When Lu1 Pd2 Sn1 (Fm-3m, #225) (r²SCAN geometry) is calculated with r²SCAN + Boltzmann transport with a constant mean free path (remark: not checked against measurements), the transverse orbital magnetoresistance Δρ/ρ (averaged over three axes, with field times mean free path at 100 T nm) is 1.2 %, the transverse orbital magnetoresistance Δρ/ρ (averaged over three axes, with field times mean free path at 1000 T nm) is 35 %, the longitudinal orbital magnetoresistance Δρ/ρ (averaged over three axes, with field times mean free path at 100 T nm) is 0.89 % and the longitudinal orbital magnetoresistance Δρ/ρ (averaged over three axes, with field times mean free path at 1000 T nm) is 23 %.
We ran r²SCAN + SOC + Boltzmann transport with a constant mean free path on CsCl-type LiPd (Pm-3m) (r2SCAN structure) (remark: not checked against measurements) and found that its transverse orbital magnetoresistance Δρ/ρ (averaged over three axes, with field times mean free path at 100 T nm) is 0.23 %, its transverse orbital magnetoresistance Δρ/ρ (averaged over three axes, with field times mean free path at 1000 T nm) is 4.2 %, its longitudinal orbital magnetoresistance Δρ/ρ (averaged over three axes, with field times mean free path at 100 T nm) is 0.022 % and its longitudinal orbital magnetoresistance Δρ/ρ (averaged over three axes, with field times mean free path at 1000 T nm) is 0.65 %.
When Li2 Pd1 (P6/mmm, #191) (r²SCAN geometry) is calculated with PBEsol + Boltzmann transport with a constant mean free path (remark: not checked against measurements; the lattice has imaginary phonons at 295 K in one or more functionals), the transverse orbital magnetoresistance Δρ/ρ (averaged over three axes, with field times mean free path at 100 T nm) is 0.35 %, the transverse orbital magnetoresistance Δρ/ρ (averaged over three axes, with field times mean free path at 1000 T nm) is 17 %, the longitudinal orbital magnetoresistance Δρ/ρ (averaged over three axes, with field times mean free path at 100 T nm) is 0.15 % and the longitudinal orbital magnetoresistance Δρ/ρ (averaged over three axes, with field times mean free path at 1000 T nm) is 6.9 %.
We ran LAK + Boltzmann transport with a constant mean free path on B2 La1 Ru3 (P6/mmm, #191) (r²SCAN geometry) (remark: not checked against measurements) and found that its transverse orbital magnetoresistance Δρ/ρ (averaged over three axes, with field times mean free path at 100 T nm) is 1.5 %, its transverse orbital magnetoresistance Δρ/ρ (averaged over three axes, with field times mean free path at 1000 T nm) is 37 %, its longitudinal orbital magnetoresistance Δρ/ρ (averaged over three axes, with field times mean free path at 100 T nm) is 0.62 % and its longitudinal orbital magnetoresistance Δρ/ρ (averaged over three axes, with field times mean free path at 1000 T nm) is 12 %.
We ran LAK + Boltzmann transport with a constant mean free path on FeSi-type PtAl (r²SCAN geometry) (remark: not checked against measurements) and found that its transverse orbital magnetoresistance Δρ/ρ (averaged over three axes, with field times mean free path at 100 T nm) is 1.5 %, its transverse orbital magnetoresistance Δρ/ρ (averaged over three axes, with field times mean free path at 1000 T nm) is 72 %, its longitudinal orbital magnetoresistance Δρ/ρ (averaged over three axes, with field times mean free path at 100 T nm) is 0.37 % and its longitudinal orbital magnetoresistance Δρ/ρ (averaged over three axes, with field times mean free path at 1000 T nm) is 11 %.
When La1 P2 Ru2 (I4/mmm, #139) (r²SCAN geometry) is calculated with HSE06 + Boltzmann transport with a constant mean free path (remark: not checked against measurements), the transverse orbital magnetoresistance Δρ/ρ (averaged over three axes, with field times mean free path at 100 T nm) is 0.34 %, the transverse orbital magnetoresistance Δρ/ρ (averaged over three axes, with field times mean free path at 1000 T nm) is 15 %, the longitudinal orbital magnetoresistance Δρ/ρ (averaged over three axes, with field times mean free path at 100 T nm) is 0.15 % and the longitudinal orbital magnetoresistance Δρ/ρ (averaged over three axes, with field times mean free path at 1000 T nm) is 8.0 %.
When Ag1 Sr1 (Pnma, #62) (r2SCAN-relaxed structure, b < c < a) is calculated with LAK + Boltzmann transport with a constant mean free path (remark: not checked against measurements), the transverse orbital magnetoresistance Δρ/ρ (averaged over three axes, with field times mean free path at 100 T nm) is 3.1 %, the transverse orbital magnetoresistance Δρ/ρ (averaged over three axes, with field times mean free path at 1000 T nm) is 58 %, the longitudinal orbital magnetoresistance Δρ/ρ (averaged over three axes, with field times mean free path at 100 T nm) is 1.2 % and the longitudinal orbital magnetoresistance Δρ/ρ (averaged over three axes, with field times mean free path at 1000 T nm) is 21 %.
We ran r²SCAN + Boltzmann transport with a constant mean free path on P4 Zr7 (C2/m, #12) (r2SCAN-relaxed structure, b < c < a) (remark: not checked against measurements) and found that its transverse orbital magnetoresistance Δρ/ρ (averaged over three axes, with field times mean free path at 100 T nm) is 4.1 %, its transverse orbital magnetoresistance Δρ/ρ (averaged over three axes, with field times mean free path at 1000 T nm) is 93 %, its longitudinal orbital magnetoresistance Δρ/ρ (averaged over three axes, with field times mean free path at 100 T nm) is 2.1 % and its longitudinal orbital magnetoresistance Δρ/ρ (averaged over three axes, with field times mean free path at 1000 T nm) is 32 %.
When Pt2 Sr1 (Fd-3m, #227) (r²SCAN geometry) is calculated with PBEsol + Boltzmann transport with a constant mean free path (remark: not checked against measurements), the transverse orbital magnetoresistance Δρ/ρ (averaged over three axes, with field times mean free path at 100 T nm) is 1.7 %, the transverse orbital magnetoresistance Δρ/ρ (averaged over three axes, with field times mean free path at 1000 T nm) is 51 %, the longitudinal orbital magnetoresistance Δρ/ρ (averaged over three axes, with field times mean free path at 100 T nm) is 0.89 % and the longitudinal orbital magnetoresistance Δρ/ρ (averaged over three axes, with field times mean free path at 1000 T nm) is 18 %.
We ran PBEsol + Boltzmann transport with a constant mean free path on Au1 Na1 Sn1 (Pnma, #62) (r²SCAN geometry, b < a < c setting) (remark: not checked against measurements) and found that its transverse orbital magnetoresistance Δρ/ρ (averaged over three axes, with field times mean free path at 100 T nm) is 1.5 %, its transverse orbital magnetoresistance Δρ/ρ (averaged over three axes, with field times mean free path at 1000 T nm) is 40 %, its longitudinal orbital magnetoresistance Δρ/ρ (averaged over three axes, with field times mean free path at 100 T nm) is 0.70 % and its longitudinal orbital magnetoresistance Δρ/ρ (averaged over three axes, with field times mean free path at 1000 T nm) is 12 %.
We ran HSE06 + Boltzmann transport with a constant mean free path on LuCu2Si2 (I4/mmm) (r2SCAN structure) (remark: not checked against measurements) and found that its transverse orbital magnetoresistance Δρ/ρ (averaged over three axes, with field times mean free path at 100 T nm) is 0.42 %, its transverse orbital magnetoresistance Δρ/ρ (averaged over three axes, with field times mean free path at 1000 T nm) is 18 %, its longitudinal orbital magnetoresistance Δρ/ρ (averaged over three axes, with field times mean free path at 100 T nm) is 0.17 % and its longitudinal orbital magnetoresistance Δρ/ρ (averaged over three axes, with field times mean free path at 1000 T nm) is 9.0 %.
We ran LAK + Boltzmann transport with a constant mean free path on YNiP (P63/mmc) (r2SCAN structure) (remark: not checked against measurements) and found that its transverse orbital magnetoresistance Δρ/ρ (averaged over three axes, with field times mean free path at 100 T nm) is 0.33 %, its transverse orbital magnetoresistance Δρ/ρ (averaged over three axes, with field times mean free path at 1000 T nm) is 12 %, its longitudinal orbital magnetoresistance Δρ/ρ (averaged over three axes, with field times mean free path at 100 T nm) is 0.11 % and its longitudinal orbital magnetoresistance Δρ/ρ (averaged over three axes, with field times mean free path at 1000 T nm) is 3.9 %.
We ran r²SCAN + Boltzmann transport with a constant mean free path on O4 Pb1 Pt2 (P-1, #2) (r²SCAN geometry, a < b < c setting) (remark: not checked against measurements) and found that its transverse orbital magnetoresistance Δρ/ρ (averaged over three axes, with field times mean free path at 100 T nm) is 1.9 %, its transverse orbital magnetoresistance Δρ/ρ (averaged over three axes, with field times mean free path at 1000 T nm) is 44 %, its longitudinal orbital magnetoresistance Δρ/ρ (averaged over three axes, with field times mean free path at 100 T nm) is 0.84 % and its longitudinal orbital magnetoresistance Δρ/ρ (averaged over three axes, with field times mean free path at 1000 T nm) is 20 %.
When CsCl-type ScRu (r²SCAN geometry) is calculated with r²SCAN + SOC + Boltzmann transport with a constant mean free path (remark: not checked against measurements), the transverse orbital magnetoresistance Δρ/ρ (averaged over three axes, with field times mean free path at 100 T nm) is 0.54 %, the transverse orbital magnetoresistance Δρ/ρ (averaged over three axes, with field times mean free path at 1000 T nm) is 20 %, the longitudinal orbital magnetoresistance Δρ/ρ (averaged over three axes, with field times mean free path at 100 T nm) is 0.11 % and the longitudinal orbital magnetoresistance Δρ/ρ (averaged over three axes, with field times mean free path at 1000 T nm) is 4.8 %.
When Ir1 La1 Si3 (I4mm, #107) (r²SCAN geometry) is calculated with r²SCAN + SOC + Boltzmann transport with a constant mean free path (remark: not checked against measurements), the transverse orbital magnetoresistance Δρ/ρ (averaged over three axes, with field times mean free path at 100 T nm) is 0.79 %, the transverse orbital magnetoresistance Δρ/ρ (averaged over three axes, with field times mean free path at 1000 T nm) is 29 %, the longitudinal orbital magnetoresistance Δρ/ρ (averaged over three axes, with field times mean free path at 100 T nm) is 0.34 % and the longitudinal orbital magnetoresistance Δρ/ρ (averaged over three axes, with field times mean free path at 1000 T nm) is 11 %.
When Ga1 Hf1 Pd1 (P-62c, #190) (r²SCAN geometry) is calculated with PBEsol + Boltzmann transport with a constant mean free path (remark: not checked against measurements), the transverse orbital magnetoresistance Δρ/ρ (averaged over three axes, with field times mean free path at 100 T nm) is 2.2 %, the transverse orbital magnetoresistance Δρ/ρ (averaged over three axes, with field times mean free path at 1000 T nm) is 57 %, the longitudinal orbital magnetoresistance Δρ/ρ (averaged over three axes, with field times mean free path at 100 T nm) is 1.1 % and the longitudinal orbital magnetoresistance Δρ/ρ (averaged over three axes, with field times mean free path at 1000 T nm) is 28 %.
We ran r²SCAN + SOC + Boltzmann transport with a constant mean free path on Mo3Pt2N (P4132) (r2SCAN structure) (remark: not checked against measurements) and found that its transverse orbital magnetoresistance Δρ/ρ (averaged over three axes, with field times mean free path at 100 T nm) is 4.3 %, its transverse orbital magnetoresistance Δρ/ρ (averaged over three axes, with field times mean free path at 1000 T nm) is 100 %, its longitudinal orbital magnetoresistance Δρ/ρ (averaged over three axes, with field times mean free path at 100 T nm) is 1.6 % and its longitudinal orbital magnetoresistance Δρ/ρ (averaged over three axes, with field times mean free path at 1000 T nm) is 17 %.
When Mg5Hg3 (P63/mcm) (r2SCAN structure) is calculated with r²SCAN + SOC + Boltzmann transport with a constant mean free path (remark: not checked against measurements), the transverse orbital magnetoresistance Δρ/ρ (averaged over three axes, with field times mean free path at 100 T nm) is 5.2 %, the transverse orbital magnetoresistance Δρ/ρ (averaged over three axes, with field times mean free path at 1000 T nm) is 95 %, the longitudinal orbital magnetoresistance Δρ/ρ (averaged over three axes, with field times mean free path at 100 T nm) is 2.4 % and the longitudinal orbital magnetoresistance Δρ/ρ (averaged over three axes, with field times mean free path at 1000 T nm) is 27 %.
When Li1 S2 Sn1 (R-3m, #166) (r²SCAN geometry) is calculated with r²SCAN + SOC + Boltzmann transport with a constant mean free path (remark: not checked against measurements; the lattice has imaginary phonons at 295 K in one or more functionals), the transverse orbital magnetoresistance Δρ/ρ (averaged over three axes, with field times mean free path at 100 T nm) is 0.25 %, the transverse orbital magnetoresistance Δρ/ρ (averaged over three axes, with field times mean free path at 1000 T nm) is 17 %, the longitudinal orbital magnetoresistance Δρ/ρ (averaged over three axes, with field times mean free path at 100 T nm) is 0.20 % and the longitudinal orbital magnetoresistance Δρ/ρ (averaged over three axes, with field times mean free path at 1000 T nm) is 13 %.
When MnP-type ZrTe (Pnma, #62) (r2SCAN-relaxed structure, b < c < a) is calculated with HSE06 + Boltzmann transport with a constant mean free path (remark: not checked against measurements), the transverse orbital magnetoresistance Δρ/ρ (averaged over three axes, with field times mean free path at 100 T nm) is 2.1 %, the transverse orbital magnetoresistance Δρ/ρ (averaged over three axes, with field times mean free path at 1000 T nm) is 88 %, the longitudinal orbital magnetoresistance Δρ/ρ (averaged over three axes, with field times mean free path at 100 T nm) is 1.1 % and the longitudinal orbital magnetoresistance Δρ/ρ (averaged over three axes, with field times mean free path at 1000 T nm) is 29 %.
When β-WB (Cmcm, #63) (DFT-r2SCAN optimised structure, c_0 < a_0 < b_0) is calculated with r²SCAN + Boltzmann transport with a constant mean free path (remark: not checked against measurements), the transverse orbital magnetoresistance Δρ/ρ (averaged over three axes, with field times mean free path at 100 T nm) is 0.84 %, the transverse orbital magnetoresistance Δρ/ρ (averaged over three axes, with field times mean free path at 1000 T nm) is 25 %, the longitudinal orbital magnetoresistance Δρ/ρ (averaged over three axes, with field times mean free path at 100 T nm) is 0.46 % and the longitudinal orbital magnetoresistance Δρ/ρ (averaged over three axes, with field times mean free path at 1000 T nm) is 15 %.
We ran r²SCAN + SOC + Boltzmann transport with a constant mean free path on orthorhombic PdSn (r²SCAN geometry, b < a < c setting) (remark: not checked against measurements) and found that its transverse orbital magnetoresistance Δρ/ρ (averaged over three axes, with field times mean free path at 100 T nm) is 1.8 %, its transverse orbital magnetoresistance Δρ/ρ (averaged over three axes, with field times mean free path at 1000 T nm) is 40 %, its longitudinal orbital magnetoresistance Δρ/ρ (averaged over three axes, with field times mean free path at 100 T nm) is 0.46 % and its longitudinal orbital magnetoresistance Δρ/ρ (averaged over three axes, with field times mean free path at 1000 T nm) is 9.3 %.
We ran r²SCAN + SOC + Boltzmann transport with a constant mean free path on In1 Ni2 Y2 (Cmmm, #65) (DFT-r2SCAN optimised structure, c_0 < a_0 < b_0) (remark: not checked against measurements) and found that its transverse orbital magnetoresistance Δρ/ρ (averaged over three axes, with field times mean free path at 100 T nm) is 1.8 %, its transverse orbital magnetoresistance Δρ/ρ (averaged over three axes, with field times mean free path at 1000 T nm) is 49 %, its longitudinal orbital magnetoresistance Δρ/ρ (averaged over three axes, with field times mean free path at 100 T nm) is 0.69 % and its longitudinal orbital magnetoresistance Δρ/ρ (averaged over three axes, with field times mean free path at 1000 T nm) is 15 %.
We ran LAK + Boltzmann transport with a constant mean free path on LuCoC2 (Amm2) (r2SCAN structure, axes a < b < c) (remark: not checked against measurements) and found that its transverse orbital magnetoresistance Δρ/ρ (averaged over three axes, with field times mean free path at 100 T nm) is 1.1 %, its transverse orbital magnetoresistance Δρ/ρ (averaged over three axes, with field times mean free path at 1000 T nm) is 35 %, its longitudinal orbital magnetoresistance Δρ/ρ (averaged over three axes, with field times mean free path at 100 T nm) is 0.46 % and its longitudinal orbital magnetoresistance Δρ/ρ (averaged over three axes, with field times mean free path at 1000 T nm) is 11 %.
When Al13 Ba7 (P-3m1, #164) (r²SCAN geometry) is calculated with PBEsol + Boltzmann transport with a constant mean free path (remark: not checked against measurements), the transverse orbital magnetoresistance Δρ/ρ (averaged over three axes, with field times mean free path at 100 T nm) is 2.9 %, the transverse orbital magnetoresistance Δρ/ρ (averaged over three axes, with field times mean free path at 1000 T nm) is 88 %, the longitudinal orbital magnetoresistance Δρ/ρ (averaged over three axes, with field times mean free path at 100 T nm) is 0.94 % and the longitudinal orbital magnetoresistance Δρ/ρ (averaged over three axes, with field times mean free path at 1000 T nm) is 11 %.
We ran LAK + Boltzmann transport with a constant mean free path on Al1 Sb3 Zr5 (P6_3/mcm, #193) (r²SCAN geometry) (remark: not checked against measurements) and found that its transverse orbital magnetoresistance Δρ/ρ (averaged over three axes, with field times mean free path at 100 T nm) is 5.9 %, its transverse orbital magnetoresistance Δρ/ρ (averaged over three axes, with field times mean free path at 1000 T nm) is 120 %, its longitudinal orbital magnetoresistance Δρ/ρ (averaged over three axes, with field times mean free path at 100 T nm) is 3.1 % and its longitudinal orbital magnetoresistance Δρ/ρ (averaged over three axes, with field times mean free path at 1000 T nm) is 29 %.
We ran PBEsol + Boltzmann transport with a constant mean free path on Ga3 Ti2 (P4/m, #83) (r²SCAN geometry) (remark: not checked against measurements) and found that its transverse orbital magnetoresistance Δρ/ρ (averaged over three axes, with field times mean free path at 100 T nm) is 2.2 %, its transverse orbital magnetoresistance Δρ/ρ (averaged over three axes, with field times mean free path at 1000 T nm) is 57 %, its longitudinal orbital magnetoresistance Δρ/ρ (averaged over three axes, with field times mean free path at 100 T nm) is 0.84 % and its longitudinal orbital magnetoresistance Δρ/ρ (averaged over three axes, with field times mean free path at 1000 T nm) is 20 %.
When Ba1 Bi1 Cu1 (P6_3/mmc, #194) (r²SCAN geometry) is calculated with r²SCAN + Boltzmann transport with a constant mean free path (remark: not checked against measurements; without dispersion, so weakly bound layers or chains may lie too far apart; its Fermi surface is small, so slight doping could change this greatly; it has a gap, or nearly one, in some functional, so may be no metal), the transverse orbital magnetoresistance Δρ/ρ (averaged over three axes, with field times mean free path at 100 T nm) is 6.9 %, the transverse orbital magnetoresistance Δρ/ρ (averaged over three axes, with field times mean free path at 1000 T nm) is 330 %, the longitudinal orbital magnetoresistance Δρ/ρ (averaged over three axes, with field times mean free path at 100 T nm) is 0.13 % and the longitudinal orbital magnetoresistance Δρ/ρ (averaged over three axes, with field times mean free path at 1000 T nm) is 1.3 %.
We ran LAK + Boltzmann transport with a constant mean free path on ScPdGe (P-62m) (r2SCAN structure) (remark: not checked against measurements) and found that its transverse orbital magnetoresistance Δρ/ρ (averaged over three axes, with field times mean free path at 100 T nm) is 1.9 %, its transverse orbital magnetoresistance Δρ/ρ (averaged over three axes, with field times mean free path at 1000 T nm) is 45 %, its longitudinal orbital magnetoresistance Δρ/ρ (averaged over three axes, with field times mean free path at 100 T nm) is 1.0 % and its longitudinal orbital magnetoresistance Δρ/ρ (averaged over three axes, with field times mean free path at 1000 T nm) is 20 %.
We ran PBEsol + Boltzmann transport with a constant mean free path on alpha-ZrSb2 (DFT-r2SCAN optimised structure, c_0 < a_0 < b_0) (remark: not checked against measurements) and found that its transverse orbital magnetoresistance Δρ/ρ (averaged over three axes, with field times mean free path at 100 T nm) is 3.3 %, its transverse orbital magnetoresistance Δρ/ρ (averaged over three axes, with field times mean free path at 1000 T nm) is 90 %, its longitudinal orbital magnetoresistance Δρ/ρ (averaged over three axes, with field times mean free path at 100 T nm) is 1.1 % and its longitudinal orbital magnetoresistance Δρ/ρ (averaged over three axes, with field times mean free path at 1000 T nm) is 16 %.
When Lu1 Mo6 S8 (R-3, #148) (r²SCAN geometry) is calculated with r²SCAN + SOC + Boltzmann transport with a constant mean free path (remark: not checked against measurements), the transverse orbital magnetoresistance Δρ/ρ (averaged over three axes, with field times mean free path at 100 T nm) is 0.99 %, the transverse orbital magnetoresistance Δρ/ρ (averaged over three axes, with field times mean free path at 1000 T nm) is 27 %, the longitudinal orbital magnetoresistance Δρ/ρ (averaged over three axes, with field times mean free path at 100 T nm) is 0.39 % and the longitudinal orbital magnetoresistance Δρ/ρ (averaged over three axes, with field times mean free path at 1000 T nm) is 15 %.
We ran r²SCAN + SOC + Boltzmann transport with a constant mean free path on Au1 Na2 (I4/mcm, #140) (r²SCAN geometry) (remark: not checked against measurements) and found that its transverse orbital magnetoresistance Δρ/ρ (averaged over three axes, with field times mean free path at 100 T nm) is 2.1 %, its transverse orbital magnetoresistance Δρ/ρ (averaged over three axes, with field times mean free path at 1000 T nm) is 48 %, its longitudinal orbital magnetoresistance Δρ/ρ (averaged over three axes, with field times mean free path at 100 T nm) is 1.2 % and its longitudinal orbital magnetoresistance Δρ/ρ (averaged over three axes, with field times mean free path at 1000 T nm) is 16 %.